Computed values

GaCdCuS3 in No. 8, holes / r²SCAN+SOC (remark: The undoped crystal's own electrons and holes change the coefficient by 10 μV/K or more up to 10¹⁸ per cm³ at 600 K and up to 10¹⁹ at 900 K, and the second set's often at heavier doping and lower temperature too. Those values, of which some even have their sign reversed, hang on the gap, and on giving electrons and holes the same relaxation time. r2SCAN usually makes a gap too narrow. HSE06 gives these bands a gap of 1.42 eV) / highest power factor normalised by the relaxation time at 300 K: 13 ×10¹⁰ W/(m K² s) / highest power factor normalised by the relaxation time at 600 K: 23 ×10¹⁰ W/(m K² s) / highest power factor normalised by the relaxation time at 900 K: 31 ×10¹⁰ W/(m K² s)